Simulation summary

DFT (PBEsol) run on LuHg (Pm-3m), on the lattice of LuAu finished: average nearest-neighbour interatomic distance = 3.011 Å, mean distance between the mercury site and the 8 closest atoms = 3.011 Å
DFT (PBEsol) run on CrB-type niobium monoboride, [010]–[001] shear strain: +2.25% finished: average nearest-neighbour interatomic distance = 2.122 Å, smallest first-neighbour distance of boron = 1.856 Å, distance from B to its farthest first-shell neighbor = 1.900 Å
DFT (PBEsol) run on fluorite-type PtGa2, in the AuGa2 lattice finished: average nearest-neighbour interatomic distance = 2.634 Å, mean distance between the platinum site and the 8 closest atoms = 2.634 Å
DFT (PBEsol) run on gamma-zirconium monohydride (P4_2/mmc), [001]–[100] shear strain: +2.25% finished: average nearest-neighbour interatomic distance = 2.022 Å, smallest first-neighbour distance of zirconium = 2.021 Å, distance from Zr to its farthest first-shell neighbor = 2.030 Å
DFT (PBEsol) run on titanium cadmium carbide Ti3CdC (Pm-3m), in the Ti3AlC lattice finished: average nearest-neighbour interatomic distance = 2.242 Å, mean distance between the cadmium site and the 12 closest atoms = 2.928 Å
DFT (PBEsol) run on scandium aluminum nitride ScAlN2 (P-4m2), in the GaAlN2 lattice finished: average nearest-neighbour interatomic distance = 1.889 Å, mean distance between the scandium site and the 4 closest atoms = 1.994 Å
DFT (PBEsol) run on Al2PAs (P3m1), (0001) in-plane biaxial strain of +3.6%, no out-of-plane cell relaxation finished: average nearest-neighbour interatomic distance = 2.442 Å, smallest first-neighbour distance of phosphorus = 2.405 Å, distance from P to its farthest first-shell neighbor = 2.461 Å
DFT (PBEsol) run on AlN (aluminum nitride), uniaxial ε_[1-100] = +2.4%, ε⊥ = 0 finished: average nearest-neighbour interatomic distance = 1.907 Å, smallest first-neighbour distance of aluminum = 1.907 Å, distance from Al to its farthest first-shell neighbor = 1.916 Å